DFT results

a-InGaO (In:Ga = 2:1), In atom (bonded to 5 O; 2.72 Å from the defect) at an O vacancy (charge 0; the missing O was bonded to 4 In; nearest metals In at 1.8 Å, In at 2.1 Å, In at 2.3 Å, In at 2.7 Å and Ga at 3.7 Å) / r2SCAN (remark: not checked against measurements; a learned potential made the glass; with the core hole its sign may differ) / initial-state In 1s binding-energy shift (relative to its element's mean in the defect-free film): 0.39 eV / initial-state In 1s binding-energy shift (relative to the same atom without the defect): -0.08 eV
a-InGaO (In:Ga = 1:2), In atom (with a share of the trapped electrons; neighbours O at 2.12, 2.21, 2.23, 2.34 and 2.41 Å; nearest metal In at 2.78 Å; 2.61 Å from the defect) at interstitial H (charge -1; as a hydroxyl; nearest metals Ga at 2.4 Å, Ga at 2.6 Å, In at 2.6 Å, Ga at 2.7 Å and In at 3.0 Å) / r2SCAN (remark: not checked against measurements; a learned potential made the glass; metals trap two of the electrons, and in HSE06 such forms are almost never as stable as charge +1; without the cell's charged background, about 0.2 eV higher per unit of positive charge; with the core hole its sign may differ) / initial-state In 1s binding-energy shift (relative to its element's mean in the defect-free film): 0.20 eV / initial-state In 1s binding-energy shift (relative to the same atom without the defect): 0.01 eV